[r²SCAN+D3(BJ)] CaGeIn₄O₈ (space group R3m) (remark: doubtful: it includes the strain energy of another functional's geometry): enthalpy of formation = -1.96 eV per atom
[r²SCAN+rVV10] NiPSe3 (space group C2/m), +3.6% biaxial strain in the (001) plane (remark: not the ground state): largest local spin magnetic moment μ_spin = 1.392 μB, strain-induced change in total energy = 25.84 meV per atom, mean biaxial stress (tension positive) = 5.002 GPa
[DFT (PBEsol)] Ta2MoW3 (space group Cmmm) (remark: without LO-TO splitting): top zone-centre optical mode = 242 cm⁻¹
[DFT (r2SCAN)] YZn2Ga2 (space group I4/mmm), at 3 GPa (remark: without LO-TO splitting): top zone-centre optical mode = 271 cm⁻¹
[WC] CaLa2Te3 (space group P-3m1), +1.8% shear strain between [0001] and [1-100]: electronic density of states near the Fermi level (within about 0.2 eV) = 0.505 states/eV per atom
[DFT (PBEsol)] FrCoF₆ (space group R3̄): electronic density of states near the Fermi level (within about 0.2 eV) = 0.938 states/eV per atom, DOS spin polarization near E_F = -100 %, arithmetic mean of the Voigt and Reuss shear moduli = 4.59 GPa, E_Hill = 11.93 GPa, single-crystal elastic constant C11 = 17.45 GPa, single-crystal elastic constant C12 = 4.78 GPa
[DFT (PBEsol)] LuScB₂O₆ (space group R3̄), uniaxial strain ε = +1% along [0001]: wavenumber of the lowest-lying optical phonon at the Brillouin zone centre (negative if imaginary) = 120.9 cm⁻¹
[hybrid DFT (HSE06)] K₃RbAu₂P₂ (space group Pm): atomic volume = 29.5 A^3/atom